Task: estimate the DFT (PBEsol) result for tetragonal Na2HgO2 (space group I4/mmm).
Answer: formation energy -1.1 eV per atom

Task: estimate the DFT-LDA result for tetragonal Zn3STe2 (space group I-4m2) (remark: doubtful: it includes the strain energy of another functional's geometry).
Answer: formation energy -0.5 eV per atom

Task: estimate the LAK result for rhombohedral ordered Cs0.5Rb0.5O3Br (space group R3m) (remark: doubtful: it includes the strain energy of another functional's geometry).
Answer: formation energy -0.8 eV per atom

Q: What does MACE-MPA-0 (machine-learned potential) give for rhombohedral TiVC (space group R3m)?
A: The formation energy is -0.5 eV per atom.